DFT results

Crystal, Symmetry, Theory, Result
Ti2NbPtN, P4/mmm, r²SCAN, mean atoms-in-molecules (AIM) basin volume for Ti 9.7 Å3; mean atoms-in-molecules (AIM) basin volume for Nb 13.6 Å3; mean atoms-in-molecules (AIM) basin volume for Pt 27.0 Å3; mean atoms-in-molecules (AIM) basin volume for N 10.3 Å3
Li₂MnV(PO₄)₂(OH)₂, "P1̄, triclinic", r2SCAN+U, electron density-of-states effective mass 19 m_0; NC (300 K) 2.1e+21 cm⁻³; energy separation to the next conduction band of the same spin 0.45 eV; effective mass of holes 23 m_0; density-of-states mass md* for holes 17 m_0; effective density of states at the valence band edge at 300 K 1.7e+21 cm⁻³
ytterbium magnesium ruthenium oxide (Yb₂MgRuO₆), "R3̄, rhombohedral", r²SCAN, hole effective mass in the ab plane 43 m_0; hole eff. mass (c direction) 29 m_0
intermetallic SrPdPtGa₂, "P4/nmm, tetragonal", r²SCAN, L* (CIELAB colour) 84; a* coordinate in CIELAB color space -2; CIELAB yellow-blue coordinate b* 10; chroma C* 10
intermetallic BaRhIn, "C2/m, monoclinic", r²SCAN, "plasma frequency ωp 3.03 eV; root-mean-square Fermi velocity 4.13 ×10⁵ m/s; ρλ 25.3 ×10⁻¹⁶ Ω m²; ħω_p,min 2.00 eV; largest principal plasma frequency 3.74 eV; ρλ product along the best axis 16.3 ×10⁻¹⁶ Ω m²"
FeBrCl₂, "Imma, orthorhombic", r2SCAN+U+rVV10, Fe–Br nearest-neighbor distance 2.30 Å; Fe–Cl nearest-neighbor distance 2.38 Å
Y6FeAl2, P-62m, r²SCAN, worst-axis ρ0λ 51.7 ×10⁻¹⁶ Ω m²; spin polarization of the current 12 %
sodium indium rhodium oxide (Na₃In₃RhO₈), "R3̄m, rhombohedral", r2SCAN shifted to the HSE06 gap, refractive index for 589 nm light polarised normal to the c axis 2.17; refractive index nc at 589 nm 2.13